3C-SiC:NV⁻ with back Sn+Sn+Sn at an applied strain of (−1, −1, −2)%; PBE (216 sites); ZFS parameter D: 1175 MHz; Fermi contact hyperfine coupling a of ¹³C at C1: 88.9 MHz; anisotropic hyperfine constant b of ¹³C at C1: 20.2 MHz